We ran DFT-PBEsol on HfGeO4 [P4/nbm] and found that its calculated VBM–CBM gap is 3.93 eV.
When a LiAgMoO4(100) slab [I-4, No. 82] (thickness t = 10.1 Å) is calculated with hybrid DFT (HSE06), the calculated VBM–CBM gap is 4.42 eV.
We ran hybrid DFT (HSE06) on a Sc2ZnAl3(10-10) slab [P6_3/mmc, No. 194] (thickness t = 9.2 Å) and found that its calculated VBM–CBM gap is 0.00 eV.
When LaPtPdIn [R3m] is calculated with hybrid DFT (HSE06), the calculated VBM–CBM gap is 0.00 eV.
We ran hybrid DFT (HSE06) on CsO4Br [I4_1/amd, No. 141] and found that its calculated VBM–CBM gap is 5.83 eV.
We ran mBEEF on a two-dimensional crystal of In2ZrI6 [R-3, No. 148] (4 layers thick) and found that its calculated VBM–CBM gap is 1.61 eV.
When CaSnSeS [I-4m2, No. 119] is calculated with WC, the calculated VBM–CBM gap is 0.00 eV.
We ran HSEsol+SOC on RuPt2Ni2Al5 [P4mm, No. 99] and found that its calculated VBM–CBM gap is 0.00 eV.
When a HfZr3CN3(110) slab [P4mm, No. 99] (thickness t = 11.4 Å) is calculated with DFT (r2SCAN), the calculated VBM–CBM gap is 0.00 eV.
When the (010) surface of LiFeAl2O6 [C2/m] (4.2 Å film) is calculated with GW (G0W0 from r²SCAN) (remark: not the ground state), the calculated VBM–CBM gap is 3.59 eV.
We ran DFT-PBEsol on a Mg5Zn(11-20) slab [P-6m2, No. 187] (thickness t = 4.7 Å) and found that its calculated VBM–CBM gap is 0.00 eV.
We ran hybrid DFT (HSE06) on Zr5Ru4Cu [P4/mmm, No. 123] and found that its calculated VBM–CBM gap is 0.00 eV.
When a Ta(0001) slab [P6_3/mmc, No. 194] (thickness t = 13.7 Å) is calculated with hybrid DFT (HSE06), the calculated VBM–CBM gap is 0.00 eV. As measured, bulk Ta (Im-3m) has a band gap of 0 eV (a metal, no gap).
When RbHgBr3 [C2/m, No. 12] is calculated with N12-SX, the calculated VBM–CBM gap is 3.35 eV.
We ran r²SCAN+SOC on Ta2WMo6 [C2/m, No. 12] and found that its calculated VBM–CBM gap is 0.00 eV.
We ran hybrid DFT (HSE06) on a Ti4CoSn(101) slab [P4/mcc, No. 124] (thickness t = 4.0 Å) and found that its calculated VBM–CBM gap is 0.00 eV.
When a La2Ni2Ga(010) slab [C2/c, No. 15] (thickness t = 5.5 Å) is calculated with vdW-DF-C09, the calculated VBM–CBM gap is 0.00 eV.
When a MgHgS2(010) slab [Pmc2_1, No. 26] (thickness t = 14.0 Å) is calculated with TASK, the calculated VBM–CBM gap is 2.47 eV.
We ran DFT (LDA) on a PdIn4(101) slab [P4/nbm, No. 125] (thickness t = 6.4 Å) and found that its calculated VBM–CBM gap is 0.00 eV.
When a (110) film of Cs2NaScH6 (about 9 Å thick, with I for the outermost H) is calculated with mBEEF, the calculated VBM–CBM gap is 0.00 eV.
We ran hybrid DFT (HSE06) on a NiCuTe(110) slab [F-43m, No. 216] (thickness t = 6.1 Å) and found that its calculated VBM–CBM gap is 0.00 eV.
We ran hybrid DFT (HSE06) on a film, in (10-10) orientation, of CrGe (with a thickness of about 12 Å) and found that its calculated VBM–CBM gap is 0.00 eV.
We ran DFT-PBEsol on a MgCdSSe(010) slab [Pm, No. 6] (thickness t = 18.7 Å) and found that its calculated VBM–CBM gap is 1.86 eV.
When a CaGeSeO6(11-20) slab [P312, No. 149] (thickness t = 9.8 Å) is calculated with hybrid DFT (HSE06), the calculated VBM–CBM gap is 4.17 eV.
When the (001) surface of NbO2 [P21/c] (10.1 Å film) is calculated with r²SCAN+rVV10, the calculated VBM–CBM gap is 0.64 eV. In the lab, bulk NbO2 (I41/a) shows a band gap of 0.88 eV.
When a Mg2Si(001) slab [Pnma, No. 62] (thickness t = 12.0 Å) is calculated with DFT (r2SCAN), the calculated VBM–CBM gap is 0.00 eV. Experiment gives bulk Mg2Si (phase not stated) a band gap of 0.78 eV (single crystal, from temperature dependence of resistivity, resistivity versus temperature).
When TmPtSb [F-43m] is calculated with hybrid DFT (HSE06), the calculated VBM–CBM gap is 0.00 eV.
When a LaNiGa(11-20) slab [P6_3/mmc, No. 194] (thickness t = 8.5 Å) is calculated with HSEsol, the calculated VBM–CBM gap is 0.00 eV.
When a Sr2UCu2S5(010) slab [C2/m, No. 12] (thickness t = 3.9 Å) is calculated with hybrid DFT (HSE06), the calculated VBM–CBM gap is 2.50 eV.
When a film, in (100) orientation, of Au2Ag12In5 (ca. 13 Å thick, in the ordered crystal's own setting, outermost In sites occupied by Al) is calculated with hybrid DFT (HSE06), the calculated VBM–CBM gap is 0.00 eV.
We ran hybrid DFT (HSE06) on a MgBeZn2Te4(11-20) slab [P3m1, No. 156] (thickness t = 10.6 Å) and found that its calculated VBM–CBM gap is 2.96 eV.
When a Mn2AuC(11-20) slab [R-3m, No. 166] (thickness t = 5.8 Å) is calculated with DFT (r2SCAN), the calculated VBM–CBM gap is 0.00 eV.